Computed values

- a-SiO2 (4.1 OH/nm²), reaction WF6 → WF5* + F* at a full inhibitor layer of bis(dimethylamino)dimethylsilane (bound by SiMe2(NMe2)2 + H* → SiC4H12N* + C2H7N; 2.1 per nm²), less one molecule per cell,, 1.45 nm² cell: r2SCAN+rVV10 (remark: one patch of a glass that a learned potential made; the reference layer relaxed to a lower form; the slab has a lower form) Bader charge of the reacting Si atom at the transition state 3.34 e, Bader charge of the reacting O atom at the transition state -1.16 e, Bader charge of the reacting W atom at the transition state 3.44 e, Bader charge of the reacting F atom at the transition state -0.83 e